DFT results

Compound	Case	Theory	Remark	Edge a of its 5-atom cell [Å]	Edge b of its 5-atom cell [Å]	Edge c of its 5-atom cell [Å]
bulk tetragonal (P4mm) PbTiO3	stress-free	r²SCAN+rVV10	not checked against measurements	3.879	3.879	4.179